Simulation summary

formula; case; method; remark; core-level C 1s binding-energy shift (relative to C bonded to 3 H and N in gaseous Ta(NMe2)5) [eV]
dried non-crystalline SiO2 with strained, surface-exposed Si and free OH at an areal density of 1.4 nm⁻²; "C atom (in C2H6N; bonded to 3 H and N; one of 2 alike) of reacted Ta(NMe2)5 (split into C8H24N4Ta (on O) and C2H6N (on Si)), surface concentration Γ = 0.69 nm⁻²"; PBEsol ΔSCF on r²SCAN+rVV10 geometries; "not checked against measurements; one small patch, and a learned potential made the glass; the surface is metastable, as it has a lower form; other products may be lower"; 0.86